Simulation summary

formula	space group	case	theory	volume [Å3/atom]
Ga5Al2P3Sb4	R3m	under 6 GPa pressure	HSE	23.3